First-principles data

Task: estimate the DFT-r2SCAN result for the (100) facet of monoclinic Cu1 O6 Pa1 Sr2 (P21/c).
Answer: surface energy γ 1.10 J/m²

Q: What does DFT-r2SCAN give for the (001) facet of tetragonal B2 Co2 Dy1 (I4/mmm) (no spin)?
A: The surface energy γ is 2.05 J/m².

Task: estimate the DFT-r2SCAN result for the (1-10) surface of Na6LiAl3Ge2O12 (P1) (remark: perhaps lowered by a distortion).
Answer: surface energy γ 1.07 J/m²

Q: What does DFT-r2SCAN give for the (011) facet of orthorhombic Mo1 W1 Zr1 (Imma)?
A: The surface energy γ is 3.00 J/m².